Formula; Symmetry; Case; Method; Remark; Result
monoclinic Co4FeNi8; C2/m; -; r2SCAN meta-GGA; -; net magnetization 1.21 Bohr magnetons per atom
orthorhombic SbSc4Te3; Cmmm; Bi substituting for Sb, 1 in every 4 substituted; r2SCAN+SOC; doubtful: it includes the strain energy of another functional's geometry; ΔE_sub 0.78 eV
orthorhombic Ca3Zn; Pnma; (010) surface plane, t_film = 5.0 Å; HSE06 hybrid DFT; doubtful: it includes the strain energy of another functional's geometry; surface energy σ 0.54 J/m²
monoclinic ordered TaW0.5Mo0.5N2; P2/m; -; PBEsol+DMFT; -; "largest screened d-shell local moment in the paramagnetic phase 0.119 μ_B; largest equal-time local magnetic moment of any d shell 1.637 μ_B"
monoclinic ordered In0.625Al0.375As0.25Sb0.75; Pm; Se substituting for As (next to 3 Al and 1 In), 1 in every 4 substituted; DFT-LDA; doubtful; ΔE_sub -0.03 eV
monoclinic Al2PdPt8; C2/m; -; EAM (force field); -; K0 250 GPa
tetragonal Ni5Sc4Zr; P4/mmm; -; MACE-MPA-0 (machine-learned potential); -; wavenumber of the lowest-lying optical phonon at the Brillouin zone centre (negative if imaginary) 49.63 cm⁻¹
Na2TlBiI6; R3; neutral Na vacancy (site 1 of 2), 30-atom cell; HSE06 hybrid DFT; doubtful: the moment doesn't fit the electron count, so bands are partly filled on this k-mesh; "calculated largest spacing between adjacent energy levels near the Fermi level 2.179 eV; calculated HOMO-LUMO gap 0.000 eV; net spin magnetisation per cell 0.500 μ_B; largest atomic spin magnetic moment 0.107 μ_B"
cubic AlFeMnMo; F-43m; -; GGA-PBEsol; -; "a-axis lattice constant 5.804 Å; mass density 7.939 g/cm^3; mean nearest-neighbour (NN) spacing 2.513 Å; shortest interatomic distance 2.513 Å"
tetragonal ordered SrMg0.5Zn0.5; P4/mmm; (110) surface plane, t_film = 11.0 Å; r2SCAN meta-GGA; -; "mean nearest-neighbour (NN) spacing 3.286 Å; film thickness t from the outermost nuclear positions 8.495 Å; shortest interatomic distance 3.182 Å"
beta′-Mg9Si5; -; Bi substituting for Si (site 3 of 3), 1 in every 10 substituted; AM05; doubtful: it includes the strain energy of another functional's geometry; ΔE_sub 0.07 eV
monoclinic Al2In4NP5; Pm; neutral native P interstitial, supercell size: 24 atoms; r2SCAN+D3(BJ); -; "net spin magnetisation per cell 1 μ_B; largest atomic spin magnetic moment 0.160 μ_B"